First-principles data

Mn2Fe3Zn intermetallic in P4/mmm | r2SCAN | compression modulus: 114 GPa
lithium niobium oxide (LiNbO2) in P-6m2 | r2SCAN | shear elastic modulus: 94 GPa | E-modulus: 237 GPa